DFT results

Compound; Space group; System; Functional; Remark; Result
BaZn₂; C2/c; r2SCAN-relaxed structure, c < b < a; HSE06 + Boltzmann transport with a constant relaxation time; "the same calculation in r2SCAN missed its lab check on Hall coefficients for a constant mean free path; in the main functional it relaxed into a higher symmetry; the mean Hall coefficient's sign depends on the scattering that is assumed"; orientationally averaged weak-field ordinary Hall coefficient at 295 K -0.272 ×10⁻¹⁰ m³/C
uncovered (110) face of molybdenum; -; "C atom (in C8H10O2Ru; bonded to 3 C and Ru; one of 2 alike) of the adsorbed product of the step Ru(dmbd)(CO)3 → Ru(dmbd)(CO)2* + CO* (dmbd = 2,3-dimethylbutadiene), at a coverage of 0.89/nm²"; PBEsol ΔSCF on r²SCAN+rVV10 geometries; "not checked against measurements; the product may have lower forms; a charge-transfer final state, so the main line may lie higher"; core-level C 1s binding-energy shift (relative to C bonded to 3 C and Ru in gaseous Ru(dmbd)(CO)3, after adding the adsorbate-free surface's work function) -1.63 eV
gas-phase reaction SnMe3(tBu) → SnHMe3 + Me2C=CH2; -; -; transition-state theory on r²SCAN-D4//PBE0-D3(BJ); not checked against measurements; "log10[k∞(200 °C)/s⁻¹] -20.5; log10[k∞(300 °C)/s⁻¹] -14.5; log10[k∞(400 °C)/s⁻¹] -10.3"
(CH₃)₃CN on Si-terminated tetragonal MoSi₂(112) with 16.9 preadsorbed Si atoms/nm²; -; supercell area of 1.24 nm²; optB88-vdW//rev-vdW-DF2; "the same calculation in rev-vdW-DF2 missed its lab check on clean surfaces; the surface itself rearranges; the layer rearranges into a lower form than its reference"; "formation energy w.r.t. CH₄(g) + NH₃(g) + H₂(g) 1.22 eV; adsorption energy difference from the bare surface (positive if weaker) -0.37 eV"
Al₃Zr (zirconium trialuminide); I4/mmm; Al-site vacancy, D0_23 structure; RPBE; the same calculation in r2SCAN missed its lab check on diffusion in compounds; effective E_f of the defect in stoichiometric material at 300 °C 1.39 eV
amorphous InGaZnO₄ quenched at 270 K/ps; -; "Zn atom (bonded to 4 O; 3.91 Å from the defect) at an O vacancy (charge +2; the missing O was bonded to 1 In and 2 Ga; nearest metals Ga at 1.6 Å, Ga at 2.1 Å, In at 2.3 Å, In at 3.3 Å and Zn at 3.6 Å)"; LAK on r²SCAN geometries; "such values missed their lab check; a learned potential made the glass; includes a lasting rearrangement of the glass; the sign means little, as η is near 1"; zinc-67 quadrupolar coupling C_Q 33.2 MHz
amorphous HfO₂ with 6.7 OH/nm²; -; "reaction [C4H10N]* + Hf(NMe2)4 → NMe2* + [C4H10N]Hf(NMe2)3 (Hf(NMe2)4 = tetrakis(dimethylamido)hafnium) at a full inhibitor layer of butylamine (bound by BuNH2 + OH* → C4H10N* + H2O; 4.2 per nm²), less one molecule per cell,, 10 Pa gas pressure, 1.19 nm² cell"; transition-state theory on r²SCAN+rVV10; "not checked against measurements; from a constrained structure, not a true saddle; one patch of a glass that a learned potential made; the constraint may raise the top; the products lie above the transition state; with estimated vibrations"; "log10(ν / s⁻¹) of the reaction out of the adsorbed state at 250 °C 7.5; log k (base 10, k in s⁻¹) for the surface reaction from the adsorbed state at 250 °C -1.5"
erbium-doped Hf₀.₅Zr₀.₅O₂ in the polar Pca2_1 phase, Er on 6.25% of cation sites with compensating V_O on 1.56% of O sites; -; (001) film with εxx = εyy = -2% in the film plane, one quasirandom Hf₁₅Zr₁₅Er₂O₆₃ supercell, monodomain, index 1 for the long axis, index 3 for the polarization direction relative to fluorite; r²SCAN+rVV10; not checked against measurements; piezoelectric charge constant d33,f of a clamped film, perpendicular to the film plane -2.18 pm/V